Simulation summary

| Compound | Space group | Functional | Result |
|---|---|---|---|
| La5Bi4S | Immm | r²SCAN+rVV10 | resistivity times mean free path along worst axis 61.6 ×10⁻¹⁶ Ω m² |
| intermetallic YPtCuSn2 | I-4m2 | r2SCAN | resistivity times mean free path along worst axis 18.6 ×10⁻¹⁶ Ω m² |
| intermetallic SrScAu2Ga2 | P-3m1 | r2SCAN | resistivity times mean free path along worst axis 27.9 ×10⁻¹⁶ Ω m² |
| La5ZnGe2 | I4/mcm | r2SCAN | resistivity times mean free path along worst axis 45.7 ×10⁻¹⁶ Ω m²; spin polarisation of current 2 % |
| intermetallic Mg3RhAg2 | P-3m1 | r2SCAN | resistivity times mean free path along worst axis 15.5 ×10⁻¹⁶ Ω m² |
| lanthanum palladium platinum arsenide (La2PdPt3As4) | P-4m2 | r2SCAN | resistivity times mean free path along worst axis 52.9 ×10⁻¹⁶ Ω m² |
| intermetallic BaMgAgBi2 | I-4m2 | r²SCAN+rVV10 | resistivity times mean free path along worst axis 34.1 ×10⁻¹⁶ Ω m² |
| intermetallic BaInSn4 | Immm | r2SCAN | resistivity times mean free path along worst axis 46.0 ×10⁻¹⁶ Ω m² |
| Hf2InC MAX phase | - | r2SCAN | resistivity times mean free path along worst axis 67.7 ×10⁻¹⁶ Ω m² |
| intermetallic SrMg11Pt | C2/m | r2SCAN | resistivity times mean free path along worst axis 16.6 ×10⁻¹⁶ Ω m² |
| intermetallic Hf4ZrIn | C2/m | r2SCAN | resistivity times mean free path along worst axis 16.7 ×10⁻¹⁶ Ω m² |
| intermetallic ScHf5Fe4 | P4/mmm | r2SCAN | resistivity times mean free path along worst axis 82.2 ×10⁻¹⁶ Ω m²; spin polarisation of current 33 % |
| intermetallic Mg2PdCuGa4 | Amm2 | r2SCAN | resistivity times mean free path along worst axis 22.0 ×10⁻¹⁶ Ω m² |
| CoIrPt | I4mm | r2SCAN | resistivity times mean free path along worst axis 16.2 ×10⁻¹⁶ Ω m² |
| CaZr2S4 | Cmcm | r2SCAN | resistivity times mean free path along worst axis 69.1 ×10⁻¹⁶ Ω m² |
| magnesium palladium arsenide (MgPd2As) | Pnma | r2SCAN | resistivity times mean free path along worst axis 46.3 ×10⁻¹⁶ Ω m² |